Calculated properties

According to r2SCAN+rVV10, the interface between V(110) and ζ-Fe2N-type Mo$_{2}$C(101) has an interfacial distance of 1.55 angstrom.
According to r2SCAN+rVV10, the interface between Pb(111) and rock salt-type ZrN(001) (remark: the work of adhesion missed its lab check) has an interfacial distance of 3.04 angstrom.
At the r2SCAN+rVV10 level, the interface between Os(0001) and Sr-terminated cubic perovskite-type SrMoO$_{3}$(001) shows an interfacial distance of 3.12 angstrom.
At the r2SCAN+rVV10 level, the interface between In(101) and rock salt-type BaO(001) shows an interfacial distance of 2.98 angstrom.
According to r2SCAN+rVV10, the Pd(110)/single-layer GeSe junction (remark: the sheet didn't stay whole) has an interlayer distance of 0.962 angstrom and a shift of the vacuum level caused by the 2D overlayer of -0.032 eV.
At the r2SCAN+rVV10 level, GeS on MoO3 (remark: unreliable, as it has next to no gap) shows an interlayer distance of 2.69 angstrom.
At the r2SCAN+rVV10 level, Ga(010) on MgO(001) (rock salt structure) shows an interfacial distance of 3.01 angstrom.
According to r2SCAN+rVV10, the interface between La(111) and rock salt-type KCl(001) has an interfacial distance of 3.51 angstrom.
According to r2SCAN+rVV10, the interface between Pb(111) and scheelite-type HfGeO$_{4}$(001) has an interfacial distance of 2.93 angstrom.
At the r2SCAN+rVV10 level, the interface between Hf(0001) and orthorhombic perovskite-type LaScO$_{3}$(010) shows an interfacial distance of 1.16 angstrom.
At the r2SCAN+rVV10 level, Sn(100) on Ga2O3(100) (β-gallia structure) shows an interfacial distance of 3.03 angstrom.
According to r2SCAN+rVV10, the interface between W(110) and berlinite-type AlPO$_{4}$(10$\bar{1}$2) has an interfacial distance of 1.33 angstrom.
At the r2SCAN+rVV10 level, monolayer MoSSe (S side down) on Sb(01-12) shows an interlayer distance of 3.322 angstrom and a shift of the vacuum level caused by the 2D overlayer of -0.333 eV.
At the r2SCAN+rVV10 level, the Sb(01$\bar{1}$2)/single-layer SnS junction shows an interlayer distance of 3.211 angstrom.
At the r2SCAN+rVV10 level, MoTe$_{2}$/MoO$_{3}$ bilayer (remark: unreliable, as it has next to no gap) shows an interlayer distance of 3.04 angstrom.
According to r2SCAN+rVV10, the interface between Ga(010) and SiO$_{2}$(0001) (quartz type) has an interfacial distance of 3.31 angstrom.
At the r2SCAN+rVV10 level, the interface between Sb(0001) and SiO$_{2}$(001) (α-cristobalite type) shows an interfacial distance of 2.70 angstrom.
According to r2SCAN+rVV10, the interface between Ag(111) and rock salt-type NaF(001) has an interfacial distance of 2.94 angstrom.
At the r2SCAN+rVV10 level, Cu(001) on K-ended KMgF3(001) (cubic perovskite structure) shows an interfacial distance of 2.94 angstrom.
At the r2SCAN+rVV10 level, Nb(110) on NaTaO3(010) (orthorhombic perovskite structure) shows an interfacial distance of 2.39 angstrom.